Relaxed structures from a DFT study of B on Ge's site at the 90° Shockley partial in Ge (Fd-3m)

They can include metastable forms and reference structures, such as a clean host or a free molecule. Learned potentials proposed many of the starting structures, and made any amorphous part.

The defect in the dipole's cell (BGe575, charge +1), relaxed in r2SCAN:
576
Lattice="19.6666 -19.7399 -0.006 21.9507 19.7399 -0.0039 0 0 16.0607" pbc="T T T"
Ge 17.175 -13.568 0.049
Ge 24.102 -13.558 0.041
Ge 19.488 -12.744 0.039
Ge 26.372 -12.689 0.029
Ge 12.454 -10.285 0.036
Ge 19.458 -10.277 -0.006
Ge 14.792 -9.451 -0.001
Ge 32.074 6.05 0.045
Ge 34.407 6.95 0.049
Ge 27.417 9.458 -0.003
Ge 29.755 10.29 0.033
Ge 22.71 12.749 0.039
Ge 18.089 13.576 0.045
Ge 17.93 16.03 0.049
Ge 21.933 -16.857 0.104
Ge 17.276 -16.034 0.092
Ge 7.801 -6.945 0.058
Ge 10.132 -6.043 0.052
Ge 10.12 -3.52 0.075
Ge 5.274 -2.87 0.119
Ge 36.92 2.851 0.098
Ge 9.041 3.032 0.119
Ge 32.086 3.531 0.062
Ge 4.54 3.726 0.105
Ge 25.024 13.566 0.05
Ge 24.914 16.03 0.098
Ge 20.22 16.856 0.081
Ge 39.609 -0.418 0.193
Ge 2.583 0.419 0.207
Ge 37.248 0.383 0.241
Ge 4.938 -0.408 0.272
Ge 32.779 -0.746 0.486
Ge 9.487 0.653 0.551
Ge 30.397 -0.68 1.462
Ge 11.864 0.67 1.491
Ge 29.947 -3.053 1.837
Ge 16.449 -0.412 1.761
Ge 23.409 -0.401 1.817
Ge 18.809 0.416 1.821
Ge 25.772 0.421 1.751
Ge 29.778 -10.22 1.933
Ge 32.092 -7.079 1.919
Ge 25.232 -6.985 1.937
Ge 20.663 -6.162 1.94
Ge 27.534 -6.183 1.91
Ge 20.781 -3.695 1.898
Ge 27.624 -3.745 1.86
Ge 13.731 -3.629 1.901
Ge 16.134 -2.863 1.891
Ge 23.115 -2.857 1.884
Ge 19.102 2.872 1.884
Ge 26.082 2.872 1.884
Ge 12.309 3.052 1.862
Ge 28.485 3.634 1.888
Ge 21.435 3.71 1.892
Ge 14.621 3.761 1.873
Ge 14.68 6.203 1.916
Ge 21.547 6.175 1.939
Ge 16.975 7.022 1.93
Ge 23.877 6.998 1.948
Ge 10.122 7.105 1.937
Ge 12.435 10.246 1.937
Ge 22.952 -12.734 2.042
Ge 15.966 -10.277 2.011
Ge 22.915 -10.274 1.993
Ge 18.295 -9.458 1.996
Ge 11.289 -9.424 2.044
Ge 25.208 -9.433 1.979
Ge 18.333 -6.988 1.952
Ge 11.304 -6.914 2.047
Ge 34.367 -6.232 2.028
Ge 13.662 -6.116 1.96
Ge 34.276 -3.8 2.017
Ge 28.548 6.121 1.953
Ge 7.85 6.258 2.049
Ge 30.905 6.921 2.04
Ge 30.92 9.43 2.042
Ge 16.989 9.477 1.966
Ge 23.911 9.466 1.996
Ge 19.29 10.29 1.992
Ge 26.24 10.281 2.009
Ge 19.247 12.748 2.039
Ge 18.47 -16.854 2.108
Ge 20.766 -16.025 2.102
Ge 13.664 -13.601 2.064
Ge 20.656 -13.564 2.053
Ge 15.988 -12.754 2.05
Ge 6.589 -6.146 2.071
Ge 6.506 -3.671 2.112
Ge 36.513 -2.904 2.103
Ge 8.826 -2.769 2.122
Ge 33.375 2.746 2.096
Ge 5.687 2.895 2.124
Ge 35.693 3.658 2.093
Ge 7.911 3.826 2.115
Ge 26.214 12.755 2.052
Ge 21.542 13.571 2.051
Ge 21.404 16.031 2.086
Ge 23.707 16.852 2.106
Ge 1.462 -0.42 2.206
Ge 40.731 0.418 2.194
Ge 36.162 -0.449 2.295
Ge 6.05 0.442 2.304
Ge 33.774 0.293 2.439
Ge 8.43 -0.325 2.489
Ge 29.307 0.307 3.546
Ge 12.928 -0.311 3.573
Ge 26.901 -0.416 3.729
Ge 15.327 0.428 3.744
Ge 19.932 -0.413 3.835
Ge 22.286 0.428 3.831
Ge 28.63 -9.442 3.943
Ge 28.634 -7.023 3.924
Ge 30.953 -6.325 3.92
Ge 24.118 -6.145 3.939
Ge 30.958 -3.925 3.891
Ge 17.287 -3.696 3.906
Ge 24.24 -3.683 3.891
Ge 19.647 -2.871 3.902
Ge 26.564 -2.864 3.86
Ge 12.558 -2.762 3.899
Ge 29.656 2.76 3.885
Ge 15.671 2.876 3.873
Ge 22.571 2.885 3.898
Ge 17.987 3.706 3.891
Ge 24.931 3.706 3.897
Ge 11.258 3.934 3.896
Ge 18.09 6.172 3.936
Ge 11.262 6.336 3.933
Ge 13.578 7.04 3.929
Ge 20.404 6.997 3.949
Ge 13.578 9.46 3.948
Ge 26.37 -12.69 4.045
Ge 12.454 -10.288 4.049
Ge 19.459 -10.275 4.009
Ge 26.339 -10.254 3.993
Ge 14.792 -9.452 4.014
Ge 21.771 -9.447 3.995
Ge 14.824 -6.966 3.972
Ge 21.807 -6.982 3.952
Ge 17.177 -6.166 3.954
Ge 25.033 6.175 3.951
Ge 27.387 6.972 3.965
Ge 20.434 9.461 3.995
Ge 27.416 9.457 4.012
Ge 15.868 10.275 3.992
Ge 22.746 10.285 4.006
Ge 29.755 10.289 4.049
Ge 15.829 12.711 4.043
Ge 21.931 -16.858 4.119
Ge 17.283 -16.027 4.108
Ge 17.178 -13.563 4.064
Ge 24.101 -13.559 4.057
Ge 19.491 -12.741 4.054
Ge 7.799 -6.946 4.074
Ge 10.131 -6.043 4.067
Ge 10.118 -3.52 4.091
Ge 33.18 -3.025 4.086
Ge 5.268 -2.871 4.13
Ge 36.925 2.869 4.12
Ge 9.04 3.029 4.134
Ge 32.094 3.513 4.07
Ge 4.537 3.724 4.12
Ge 32.078 6.038 4.056
Ge 34.408 6.946 4.063
Ge 22.71 12.751 4.054
Ge 18.103 13.565 4.058
Ge 25.023 13.566 4.065
Ge 17.99 16.021 4.112
Ge 24.906 16.03 4.107
Ge 20.264 16.858 4.119
Ge 39.622 -0.417 4.213
Ge 2.58 0.417 4.22
Ge 4.936 -0.41 4.287
Ge 37.269 0.41 4.277
Ge 32.731 -0.651 4.541
Ge 9.485 0.651 4.568
Ge 30.357 -0.658 5.495
Ge 11.863 0.668 5.507
Ge 16.449 -0.411 5.776
Ge 23.412 -0.402 5.831
Ge 18.808 0.42 5.836
Ge 25.775 0.42 5.764
Ge 32.087 -7.086 5.946
Ge 27.535 -6.181 5.928
Ge 20.79 -3.695 5.913
Ge 27.602 -3.741 5.887
Ge 13.73 -3.63 5.915
Ge 29.916 -3.038 5.877
Ge 16.133 -2.863 5.906
Ge 23.129 -2.858 5.899
Ge 19.099 2.878 5.9
Ge 26.083 2.87 5.898
Ge 12.308 3.049 5.878
Ge 28.486 3.632 5.901
Ge 21.434 3.71 5.907
Ge 14.62 3.758 5.889
Ge 14.679 6.199 5.934
Ge 15.968 -10.275 6.027
Ge 22.915 -10.274 6.009
Ge 29.776 -10.222 5.95
Ge 18.297 -9.456 6.011
Ge 25.208 -9.433 5.995
Ge 18.334 -6.987 5.967
Ge 25.233 -6.985 5.953
Ge 20.665 -6.161 5.955
Ge 13.661 -6.117 5.974
Ge 28.549 6.119 5.967
Ge 21.545 6.175 5.955
Ge 16.979 7.005 5.953
Ge 23.875 6.999 5.962
Ge 10.121 7.103 5.953
Ge 16.998 9.453 5.998
Ge 23.908 9.467 6.011
Ge 12.435 10.24 5.956
Ge 19.292 10.285 6.01
Ge 26.238 10.281 6.024
Ge 18.471 -16.853 6.126
Ge 20.767 -16.025 6.119
Ge 13.666 -13.593 6.082
Ge 20.656 -13.564 6.069
Ge 15.991 -12.751 6.066
Ge 22.952 -12.734 6.058
Ge 11.289 -9.428 6.059
Ge 11.303 -6.916 6.062
Ge 34.36 -6.24 6.055
Ge 6.587 -6.146 6.086
Ge 34.291 -3.808 6.118
Ge 6.498 -3.671 6.128
Ge 36.519 -2.893 6.129
Ge 8.821 -2.77 6.137
Ge 33.379 2.766 6.124
Ge 5.686 2.894 6.139
Ge 35.698 3.67 6.116
Ge 7.91 3.824 6.13
Ge 7.848 6.257 6.065
Ge 30.909 6.911 6.053
Ge 30.921 9.424 6.056
Ge 19.251 12.744 6.06
Ge 26.212 12.756 6.068
Ge 21.546 13.569 6.07
Ge 21.43 16.029 6.121
Ge 23.725 16.853 6.13
Ge 1.467 -0.42 6.224
Ge 40.737 0.421 6.215
Ge 36.163 -0.439 6.311
Ge 6.047 0.441 6.319
Ge 8.428 -0.326 6.505
Ge 33.783 0.324 6.484
Ge 12.929 -0.311 7.589
Ge 29.289 0.316 7.58
Ge 19.933 -0.412 7.848
Ge 26.891 -0.415 7.752
Ge 15.327 0.427 7.76
Ge 22.288 0.428 7.846
Ge 28.636 -7.021 7.942
Ge 30.953 -6.32 7.946
Ge 30.96 -3.918 7.915
Ge 17.286 -3.696 7.919
Ge 24.242 -3.683 7.917
Ge 19.647 -2.871 7.912
Ge 26.567 -2.863 7.897
Ge 12.558 -2.762 7.913
Ge 29.652 2.766 7.905
Ge 15.671 2.876 7.89
Ge 22.571 2.885 7.912
Ge 17.987 3.706 7.913
Ge 24.931 3.706 7.911
Ge 11.258 3.934 7.911
Ge 11.262 6.336 7.949
Ge 13.578 7.04 7.946
Ge 19.46 -10.275 8.025
Ge 26.339 -10.253 8.009
Ge 14.792 -9.452 8.029
Ge 21.772 -9.447 8.011
Ge 28.631 -9.44 7.96
Ge 14.823 -6.966 7.987
Ge 21.807 -6.982 7.968
Ge 17.176 -6.166 7.968
Ge 24.119 -6.145 7.955
Ge 18.09 6.171 7.963
Ge 25.034 6.175 7.965
Ge 20.404 6.997 7.967
Ge 27.387 6.971 7.979
Ge 13.578 9.46 7.968
Ge 20.434 9.46 8.016
Ge 27.416 9.457 8.026
Ge 15.869 10.274 8.012
Ge 22.745 10.284 8.025
Ge 21.931 -16.858 8.136
Ge 17.283 -16.028 8.127
Ge 17.178 -13.563 8.081
Ge 24.101 -13.559 8.072
Ge 19.491 -12.741 8.07
Ge 26.371 -12.689 8.061
Ge 12.454 -10.288 8.066
Ge 7.8 -6.946 8.087
Ge 10.131 -6.043 8.082
Ge 10.118 -3.52 8.104
Ge 36.925 2.868 8.141
Ge 9.04 3.029 8.149
Ge 32.093 3.512 8.1
Ge 4.538 3.725 8.136
Ge 32.077 6.038 8.077
Ge 34.407 6.945 8.081
Ge 29.755 10.289 8.061
Ge 15.83 12.71 8.069
Ge 22.709 12.75 8.075
Ge 18.104 13.565 8.074
Ge 25.023 13.566 8.083
Ge 17.991 16.02 8.136
Ge 24.906 16.029 8.136
Ge 20.264 16.858 8.139
Ge 33.181 -3.028 8.176
Ge 5.268 -2.872 8.153
Ge 39.62 -0.417 8.23
Ge 2.58 0.417 8.24
Ge 4.936 -0.41 8.305
Ge 37.266 0.407 8.3
Ge 32.735 -0.646 8.568
Ge 9.486 0.651 8.582
Ge 30.361 -0.655 9.513
Ge 11.863 0.669 9.523
Ge 16.45 -0.412 9.791
Ge 23.409 -0.401 9.849
Ge 25.771 0.423 9.786
Ge 27.538 -6.177 9.945
Ge 20.78 -3.695 9.926
Ge 27.633 -3.737 9.919
Ge 13.731 -3.63 9.929
Ge 29.959 -3.038 9.926
Ge 16.134 -2.863 9.92
Ge 23.114 -2.856 9.913
Ge 18.81 0.416 9.851
Ge 19.102 2.872 9.915
Ge 26.081 2.873 9.914
Ge 12.309 3.052 9.894
Ge 28.483 3.636 9.92
Ge 21.435 3.709 9.923
Ge 14.621 3.76 9.905
Ge 15.966 -10.277 10.042
Ge 22.917 -10.273 10.025
Ge 29.778 -10.22 9.966
Ge 18.295 -9.458 10.026
Ge 25.21 -9.43 10.012
Ge 32.093 -7.079 9.97
Ge 18.333 -6.988 9.982
Ge 25.235 -6.981 9.969
Ge 20.662 -6.162 9.969
Ge 13.662 -6.116 9.989
Ge 28.547 6.122 9.984
Ge 14.68 6.202 9.952
Ge 21.547 6.175 9.971
Ge 16.975 7.021 9.977
Ge 23.877 6.997 9.977
Ge 10.122 7.106 9.969
Ge 16.989 9.477 10.032
Ge 23.911 9.465 10.027
Ge 12.436 10.246 9.973
Ge 19.29 10.29 10.027
Ge 26.24 10.28 10.039
Ge 18.471 -16.855 10.144
Ge 20.766 -16.025 10.135
Ge 13.663 -13.602 10.099
Ge 20.657 -13.564 10.085
Ge 15.987 -12.754 10.082
Ge 22.953 -12.733 10.073
Ge 11.288 -9.424 10.074
Ge 11.303 -6.914 10.077
Ge 34.368 -6.232 10.082
Ge 6.588 -6.147 10.101
Ge 6.506 -3.671 10.143
Ge 35.694 3.657 10.138
Ge 7.911 3.826 10.146
Ge 7.85 6.258 10.08
Ge 30.905 6.92 10.067
Ge 30.92 9.43 10.07
Ge 19.245 12.747 10.082
Ge 26.214 12.755 10.083
Ge 21.54 13.571 10.089
Ge 34.277 -3.804 10.222
Ge 36.514 -2.91 10.154
Ge 8.826 -2.769 10.152
Ge 1.462 -0.42 10.242
Ge 40.731 0.418 10.236
Ge 33.377 2.743 10.155
Ge 5.687 2.896 10.155
Ge 21.404 16.03 10.156
Ge 23.707 16.852 10.155
Ge 36.161 -0.454 10.33
Ge 6.049 0.442 10.334
Ge 8.43 -0.325 10.52
Ge 33.777 0.291 10.53
Ge 12.929 -0.311 11.604
Ge 29.302 0.317 11.6
Ge 26.898 -0.412 11.769
Ge 15.328 0.427 11.774
Ge 17.285 -3.696 11.935
Ge 24.229 -3.682 11.924
Ge 19.645 -2.872 11.93
Ge 26.548 -2.859 11.901
Ge 12.56 -2.762 11.929
Ge 19.933 -0.414 11.865
Ge 22.287 0.428 11.863
Ge 29.651 2.769 11.922
Ge 15.672 2.875 11.904
Ge 22.571 2.885 11.928
Ge 17.988 3.702 11.925
Ge 24.93 3.707 11.928
Ge 11.259 3.937 11.927
Ge 19.458 -10.277 12.039
Ge 26.343 -10.251 12.025
Ge 14.792 -9.451 12.044
Ge 21.77 -9.448 12.026
Ge 28.634 -9.436 11.976
Ge 14.824 -6.965 12.002
Ge 21.805 -6.982 11.982
Ge 28.638 -7.018 11.956
Ge 30.953 -6.313 11.968
Ge 17.177 -6.165 11.984
Ge 24.116 -6.145 11.969
Ge 31.042 -3.914 11.962
Ge 18.093 6.167 11.973
Ge 25.034 6.175 11.981
Ge 11.265 6.34 11.965
Ge 13.58 7.047 11.962
Ge 20.404 6.998 11.981
Ge 27.387 6.973 11.996
Ge 13.582 9.468 11.985
Ge 20.435 9.462 12.03
Ge 27.417 9.458 12.042
Ge 15.856 10.32 12.047
Ge 22.747 10.284 12.039
Ge 17.277 -16.034 12.143
Ge 17.175 -13.567 12.096
Ge 24.103 -13.558 12.088
Ge 19.488 -12.744 12.085
Ge 26.373 -12.687 12.076
Ge 12.454 -10.285 12.08
Ge 7.8 -6.946 12.103
Ge 10.132 -6.043 12.097
Ge 10.12 -3.52 12.12
Ge 32.086 3.53 12.109
Ge 32.075 6.05 12.087
Ge 34.407 6.95 12.095
Ge 29.755 10.29 12.077
Ge 22.71 12.749 12.089
Ge 15.796 12.769 12.139
Ge 18.087 13.576 12.088
Ge 25.023 13.566 12.097
Ge 24.914 16.03 12.145
Ge 21.933 -16.857 12.151
Ge 5.274 -2.87 12.165
Ge 36.921 2.851 12.162
Ge 9.041 3.031 12.165
Ge 4.54 3.726 12.151
Ge 17.928 16.026 12.203
Ge 20.218 16.853 12.177
Ge 4.938 -0.408 12.319
Ge 39.61 -0.419 12.25
Ge 2.583 0.419 12.253
Ge 37.251 0.384 12.331
Ge 33.309 -3.127 12.407
Ge 32.764 -0.721 12.617
Ge 9.487 0.653 12.597
Ge 30.372 -0.681 13.522
Ge 11.864 0.669 13.537
Ge 16.449 -0.412 13.806
Ge 25.774 0.422 13.802
Ge 20.782 -3.695 13.942
Ge 27.593 -3.747 13.916
Ge 13.731 -3.629 13.945
Ge 29.905 -3.055 13.905
Ge 16.133 -2.863 13.936
Ge 23.116 -2.856 13.929
Ge 23.411 -0.401 13.865
Ge 18.809 0.417 13.866
Ge 19.102 2.873 13.93
Ge 26.081 2.873 13.93
Ge 12.309 3.051 13.909
Ge 28.482 3.637 13.937
Ge 21.435 3.71 13.938
Ge 14.621 3.759 13.919
Ge 22.913 -10.275 14.039
Ge 29.799 -10.194 13.98
Ge 18.297 -9.456 14.041
Ge 25.206 -9.434 14.025
Ge 18.334 -6.987 13.997
Ge 25.229 -6.987 13.983
Ge 32.149 -7.026 13.975
Ge 20.663 -6.161 13.985
Ge 27.529 -6.185 13.957
Ge 13.662 -6.116 14.005
Ge 28.547 6.123 14
Ge 14.681 6.2 13.964
Ge 21.547 6.175 13.985
Ge 16.978 7.011 13.984
Ge 23.877 6.998 13.993
Ge 10.132 7.125 13.983
Ge 16.995 9.461 14.029
Ge 23.911 9.466 14.041
Ge 12.46 10.289 13.986
Ge 19.289 10.294 14.04
Ge 20.767 -16.025 14.149
Ge 13.666 -13.589 14.112
Ge 20.655 -13.564 14.099
Ge 15.99 -12.749 14.097
Ge 22.951 -12.735 14.088
Ge 15.968 -10.273 14.057
Ge 11.289 -9.424 14.089
Ge 11.304 -6.914 14.092
Ge 6.589 -6.146 14.117
Ge 34.347 -5.939 14.095
Ge 35.693 3.675 14.146
Ge 7.859 6.269 14.095
Ge 30.906 6.92 14.084
Ge 30.92 9.43 14.086
Ge 26.24 10.28 14.054
Ge 19.24 12.753 14.091
Ge 26.214 12.755 14.098
Ge 21.539 13.569 14.1
Ge 18.473 -16.854 14.157
B 34.297 -3.817 14.151
Ge 6.506 -3.67 14.158
Ge 36.231 -3.01 14.162
Ge 8.826 -2.768 14.168
Ge 40.734 0.42 14.245
Ge 33.372 2.784 14.154
Ge 5.692 2.9 14.17
Ge 7.916 3.834 14.16
Ge 21.425 16.029 14.151
Ge 23.722 16.855 14.16
Ge 36.112 -0.507 14.339
Ge 1.465 -0.419 14.254
Ge 6.052 0.445 14.349
Ge 8.431 -0.325 14.535
Ge 33.775 0.355 14.522
Ge 12.929 -0.311 15.619
Ge 29.31 0.308 15.605
Ge 26.903 -0.415 15.783
Ge 15.327 0.427 15.79
Ge 31.01 -3.922 15.912
Ge 24.23 -3.683 15.943
Ge 33.296 -3.126 15.921
Ge 19.645 -2.872 15.945
Ge 26.55 -2.862 15.916
Ge 12.56 -2.762 15.945
Ge 19.932 -0.414 15.88
Ge 22.286 0.428 15.877
Ge 29.654 2.763 15.934
Ge 15.672 2.875 15.919
Ge 22.571 2.885 15.943
Ge 17.988 3.703 15.94
Ge 24.93 3.707 15.943
Ge 11.259 3.937 15.94
Ge 26.34 -10.253 16.037
Ge 21.77 -9.448 16.041
Ge 28.632 -9.439 15.987
Ge 14.824 -6.965 16.017
Ge 21.805 -6.983 15.998
Ge 28.633 -7.022 15.969
Ge 30.947 -6.32 15.956
Ge 17.177 -6.165 15.999
Ge 24.116 -6.146 15.985
Ge 17.285 -3.696 15.951
Ge 18.092 6.167 15.987
Ge 25.034 6.175 15.996
Ge 11.264 6.34 15.978
Ge 13.58 7.046 15.974
Ge 20.404 6.998 15.996
Ge 27.387 6.973 16.012
Ge 13.581 9.467 15.992
Ge 20.435 9.463 16.042
Ge 15.857 10.319 16.02
Ge 15.8 12.767 16.04
Ge 22.747 10.284 16.053
